DFT results

(-111)-oriented LuMoO4 surface in P-1, triclinic | DFT-r2SCAN | specific surface energy: 1.0 J/m2